{"formula": "amorphous MoO3 with 4.1 OH per nm² (a model of molybdenum's native oxide) versus amorphous Si3N4 with 4.3 NH2 and 4.3 NH per nm²", "case": "initial uptake of bis(acetylacetonato)dioxomolybdenum with no inhibitor, gas-phase precursor at a pressure of 10 Pa", "xc": "transition-state theory on r2SCAN+rVV10 (no better than guessing on published processes)", "remark": "this method missed its lab check on sticking probabilities; first steps on ideal surfaces, not a film's selectivity; one patch of a glass that a learned potential made; the slab has a lower form; this approach missed its lab check on selectivity; uptake on Si3N4 may be too low; uptake on oxidised Mo is rough", "log₁₀(r(oxidised Mo)/r(Si3N4)), T = 150 °C": 1.2}